Computed values

bixbyite indium(III) oxide, vanadium replacing In, charge +1, spin 1/2, on the In site with 6 O at a mean 2.19 Å, about C2 symmetry, nucleus: In with 6 O at 2.11 to 2.38 Å, 3.39 Å from the atom with the most spin, mean of 2 alike | HSE (remark: the isotropic part lacks core polarization) | isotropic ¹¹⁵In hyperfine coupling a: 23.5 MHz | axial ¹¹⁵In hyperfine coupling b (A∥ = a + 2b): 0.54 MHz